DFT results

| crystal | symmetry | case | theory | remark | result |
|---|---|---|---|---|---|
| Co-substituted (112)[11̄0] STGB (Mo site) of C11b MoSi₂ | - | solute coverage 2.44 atoms/nm² | r2SCAN | - | minimum Co-Si distance 2.32 Å; net Bader charge of the Co solute atom -0.34 e; grain boundary expansion relative to the clean boundary, measured along the boundary normal -0.03 Å |
| the reaction Ru(dmbd)(CO)2* → Ru(CO)2* + dmbd* on Ru(10-11) | - | dmbd: 2,3-dimethylbutadiene | rev-vdW-DF2 | this method puts whole depositions too far uphill | ΔrE for separately adsorbed species -0.46 eV |
| amorphous In2O3 | - | O atom (bonded to 4 In at 2.13 to 2.41 Å), defect-free, quenched sample 4 | r2SCAN | such values missed their lab check; a learned potential made the glass | ¹⁷O C_Q -1.11 MHz; η (EFG) 0.59 |
| adsorbate layer of CN on NiSi₂(111) with Si termination | - | slab cell with a surface area of 1.15 nm² | rev-vdW-DF2 | the surface itself rearranges; may be far too high, as forms that rebuild the surface were set aside | work function at a coverage of 15.6 per nm² 8.45 eV; average Bader charge per adsorbate at a coverage of 15.6 nm⁻² -1.42 e |
| NiSi | Pnma, #62 | chlorine interstitial migration, at the energy minimum Cl displaces one Si atom and sits on its lattice site | r2SCAN | not checked against measurements; the small cell strains the interstitial, raising its energy; the small cell strains the saddle, raising its energy; an unconverged hop may be higher; a lower path may have been missed; reaching this path from the most stable site may cost more | 3D migration energy barrier Em without zero-point correction 1.66 eV; ZPE-corrected migration barrier for 3D diffusion 1.67 eV |
| 4H-SiC(0001), with one H on each top Si atom, after replacing 9.2 H per nm² by F | - | 0.98 nm² slab cell | r2SCAN+rVV10 | a rebuilt layer, which a real surface needn't reach; on the hexagonally stacked one of this polytype's two terraces | number of back bonds broken in the simulation cell 12 |
| a-SiO₂ with a surface OH coverage of 4.1 per nm² | - | GeH4 adsorbed, 1.45 nm² supercell, gas pressure 10 Pa | transition-state theory on optB88-vdW//r2SCAN+rVV10 | not checked against measurements; one patch of a glass that a learned potential made; the reference surface relaxed to a lower form; the slab has a lower form | base-10 logarithm of the equilibrium fractional coverage of the intact adsorbate at 250 °C, without reactions -6.8 |
| zircon-type HfSiO₄ | - | hydrogen interstitial complexed with a fluorine-on-oxygen substitution, charge 0, atom: O with 1 Si at 1.65 Å and 2 Hf at 2.09 to 2.15 Å, 2.2 Å from the defect | r2SCAN ΔSCF | such values missed their lab check | EB(O 1s) − EB(O 1s, perfect crystal) -0.51 eV; initial-state O 1s binding-energy shift with respect to the pristine crystal -0.44 eV; screening contribution to the O 1s binding-energy shift with respect to the pristine crystal -0.07 eV |
| Mg+Ti co-substituted GaN in the zinc blende structure (cation site fractions: Mg 25%, Ti 25%) | - | fully relaxed Ga₂₄Mg₁₂Ti₁₂N₄₈ supercell, one special quasi-random structure | r2SCAN | not checked against measurements | a-axis lattice parameter 4.574 Å |
| gas-phase reaction SiH2(CO) → SiH2 + CO | - | - | a collision-limit estimate on ωB97M-V//PBE0-D3(BJ) | not checked against measurements | upper bound on log10(k∞/s⁻¹) at 200 °C 6.2; upper bound on log10(k∞/s⁻¹) at 300 °C 8.1; upper bound on log10(k∞/s⁻¹) at 400 °C 9.3 |
| single Sb atom on suspended monolayer h-BN with a six-atom nanopore (one ring missing) | - | at the relaxed adatom position | r2SCAN+rVV10 | this method missed its lab check | distance from the sheet's mid-plane 0.00 Å |
| reduced-density amorphous InGaZnO₄ (ρ = 4.75 g cm⁻³) | - | O atom (neighbours Ga at 1.79 Å (which has 3 O), Zn at 1.87 Å (3 O), In at 2.18 Å (5 O); 3.29 Å from the defect) at an O vacancy (charge +1; the missing O was bonded to 2 In and 1 Ga; nearest metals In at 1.6 Å, Ga at 1.9 Å, Zn at 2.5 Å, In at 2.8 Å and Ga at 3.0 Å) | r2SCAN | a learned potential made the glass; this form is never the stable one in HSE06 | atomic s spin population ρs in the PAW sphere 0.003 electrons; on-site p spin magnetisation within the PAW radius 0.056 electrons |
| clean Si(001)-(2×1) | - | reaction SiH2Br2(g) → SiH2Br* + Br* (dissociative adsorption; the two halves go to the two atoms of one dimer) at whichever two nearby dimer atoms give the lowest path (bare Si and bare Si), in-plane supercell area 2.36 nm² | rev-vdW-DF2//r2SCAN+rVV10 | r2SCAN+rVV10 missed its lab check on barriers | Ea (relative to the adsorbed state) 0.06 eV; ETS − E(separated reactants) -0.49 eV; reverse barrier height Eb,rev 1.94 eV |
| La-doped tetragonal (P42/nmc) Hf₀.₅Zr₀.₅O₂ with La on 6.25% of cation sites and compensating vacancies on 1.56% of O sites | - | coherent with the (111) plane of the polar phase at -2% biaxial strain, in its own most stable orientation, one SQS supercell (Hf₁₅Zr₁₅La₂O₆₃) | LDA | the same calculation in r2SCAN+rVV10 missed its lab check; the tetragonal cell is distorted, and is tetragonal only on average | energy above the polar Pca2_1 film -18.9 meV per formula unit |
| ordered Ge₀.₂₅Si₀.₇₅ | P4̄m2, #115 | carbon interstitial, chemically ordered alloy | r2SCAN with HSE06 band edges | a lower state may be missing; this method missed its lab check | max. stable charge state q 1 e |
| Si₄₀O₄₀N₁₈C₁₀H₁₄ model of amorphous SiOCN with 11 at.% hydrogen | - | reaction Si-C + NH3 → Si-NH2 + H-C of one molecule with one Si-C bond, at one 1.98 Å bond picked for a low transition state and for a low product, with the attacked Si bonded to 2 O, 1 N and 1 C, and the leaving C to 2 H and 2 Si at angles of 97°, 109° and 140° to the bond | r2SCAN+rVV10 | barely checked against measurements; the glass is a bond-switching model; other bonds change too; probably about 0.2 eV too low, to judge by coupled cluster on molecules; includes the molecule's move from another atom, where it may react more easily | Ea (from the molecule's lowest state next to the bond) 0.60 eV |
| SiHF* dissociation to SiF* and H* on C54-phase TiSi₂(131) with mixed Si/Ti termination (indexed with a < b < c) | - | - | r2SCAN+rVV10//rev-vdW-DF2 | not checked against measurements | ΔrE for separately adsorbed species 0.21 eV |
| In-Ga-Zn oxide (amorphous, 4:1:1 metal atomic ratio) | - | Ga atom (bonded to 5 O; 3.87 Å from the defect) at an O vacancy (charge +2; the missing O was bonded to 3 In and 1 Zn; nearest metals In at 2.3 Å, In at 2.4 Å, In at 2.4 Å, Zn at 2.7 Å and Ga at 3.6 Å) | r2SCAN | not checked against measurements; a learned potential made the glass; includes a lasting rearrangement of the glass; without the cell's charged background, about 0.2 eV higher per unit of positive charge; with the core hole its sign may differ | Ga 1s binding energy shift in the initial-state approximation, relative to the Ga mean in the pristine film 0.17 eV; change in the atom's initial-state Ga 1s binding energy on introducing the defect 0.04 eV |
| gas-phase EI fragmentation CF₄ + e⁻ → [CF₃]⁺ + F + 2e⁻ | - | - | PBE0-D3(BJ)//ωB97X-D3(BJ) | - | thermodynamic threshold (T = 0 K) 14.48 eV |
| the reaction MoO(OH)Br2* → MoOBr2* + OH* on Mo(321) | - | - | harmonic transition-state theory on r2SCAN+rVV10//rev-vdW-DF2 | the same calculation in rev-vdW-DF2 missed its lab check on barriers; further bonds break past the saddle | log10 of the forward rate constant in s⁻¹ at 200 °C 10.5; log10 of the forward rate constant in s⁻¹ at 300 °C 11.0; log10 of the forward rate constant in s⁻¹ at 400 °C 11.3 |
| gaseous SiMe(NH2)2⁻ | - | singlet, anion of: diamido(methyl)silicon | ωB97X-D3(BJ) | - | silicon–carbon distance 1.937 Å; distance between the central Si atom and a coordinating N atom 1.826 Å; C–Si–N interatomic angle 95 °; N–Si–N valence angle 106 ° |
| (001)Si/SiO₂ structure (model no. 2) | - | O atom (bonded to 2 Si at 1.62 to 1.63 Å with an angle of 149°; 3.3 Å from the defect's centre; 0.6 Å into the amorphous SiO2 from the interface) at a Si dangling bond (backed by three Si, a centre of the Pb family) (charge 0; spin moment 1 μB; 1.1 Å into the Si from the interface) in a stack | r2SCAN ΔSCF on HSE06 geometries | atoms' shifts narrowly missed their lab check; one small model of the interface; the mean of any spin-split line | ΔBE(O 1s) vs. the interior mean of defect-free amorphous SiO₂ -1.05 eV |
| the gas-phase dissociation ZnMe(SH) → ZnMe + SH | - | - | r2SCAN-D4//ωB97X-D3(BJ) | not checked against measurements | energy required to break the bond at T = 0 K 3.64 eV |
| polar Pca2₁ phase of HfO₂ with 6.25 cat.% Sn | - | zero stress, single Hf₃₀Sn₂O₆₄ SQS cell, homogeneous polarization switching with polar and spacer layers interchanged | r2SCAN+rVV10 | - | transition-state volume per cation 35.11 Å3; calculated bandgap (at the transition state) 5.00 eV |
| antipolar orthorhombic Pbca Hf₀.₅Zr₀.₅O₂ with a magnesium cation fraction of 3.12% and a compensating oxygen-vacancy concentration of 1.56% of O sites | - | coherent with the (001) plane of the polar phase at +2% biaxial strain, in its own most stable orientation, one SQS supercell (Zr₁₆Hf₁₅MgO₆₃) | HSE06 on r2SCAN+rVV10 geometries | not checked against measurements | calculated bandgap (counting any defect levels) 5.47 eV |
| H₂O + AlCl₂(AsH₂)(H₂O) → AsH₃ + AlCl₂(OH)(H₂O) (in water) | - | un-ionized molecules at 1 M in pure water, without explicit solvation | DLPNO-CCSD(T)/CBS//B3LYP-D4 plus ωB97M-V/SMD solvation | checked against only a few measurements | G(products) − G(reactants) at 25 °C -80.0 kJ/mol |
| β-Si₃N₄(0001) (NH₂: 6.0 nm⁻², NH: 6.0 nm⁻²) | - | band of the rock of NH2 bonded to two Si (one mode per cell) at the reacting site before the step N-MoF5* + NH3 → N-MoF4(NH2)* + HF (earlier: MoF6 binds at N-H and loses F as HF; one surface proton had also moved), 1.5 nm² per periodic cell | PBEsol | such values missed their lab check in r2SCAN+rVV10; less sure, as it couples to atoms that were held | vibrational frequency in the harmonic approximation 819 1/cm |
| gaseous LuI3⁻ | - | doublet, anion of: lutetium triiodide | ωB97X-D3(BJ) | - | distance between the central Lu atom and a coordinating I atom 2.788 Å; I–Lu–I valence angle 115 ° |
| Si₀.₅Ge₀.₅(100)-(2×1) with its dimer atoms each bearing one Cl | - | etch step (*Ge)(*Si)SiCl2 → the surface without it + SiCl2(g) (SiCl2 leaving; once the site has reacted with 1 HCl), 1.22 nm² slab cell | rev-vdW-DF2//r2SCAN+rVV10 | r2SCAN+rVV10 missed its lab check on desorption; includes the strain of a crowded layer; one random arrangement of the alloy; the product is barely a minimum | product desorption energy 0.64 eV |
| In-Ga-Zn oxide (amorphous, 1:1:4 metal atomic ratio) | - | O atom (bonded to 1 In, 1 Ga and 2 Zn; 3.47 Å from the defect) at interstitial H (charge +1; as a hydroxyl; nearest metals Zn at 2.5 Å, In at 2.6 Å, Ga at 2.7 Å, In at 2.8 Å and Zn at 2.9 Å) | LAK on r2SCAN geometries | such values missed their lab check; a learned potential made the glass | ¹⁷O C_Q 3.08 MHz |
| isolated Sc atom on defective free-standing ML 1T-ZrS₂ (one V_S, upper S sublayer) | - | - | HSE06+rVV10 on r2SCAN+rVV10 geometries | the same calculation in r2SCAN+rVV10 missed its lab check; may not be converged | transition-state energy relative to the isolated atom, for passage through the sheet -2.65 eV; energy of the penetration transition state referenced to the adatom on the pristine sheet 1.70 eV |
| GaAs(110) fully covered with Ga-OH and As-H groups (one OH per top Ga, one H per top As) | - | surface O atom (bonded to Ga, and to Mo of the adsorbate; 0.1 Å below the adsorbate-free surface's top heavy atom) beside the adsorbed product of the step O-H* + MoO2Cl2 → O-MoO2Cl* + HCl, areal coverage of 0.74 per square nanometer | r2SCAN+rVV10 | the surface is metastable, as it has a lower form; the product may have lower forms | r(O-Ga) 1.88 Å; surface–adsorbate O–Mo bond length 1.80 Å |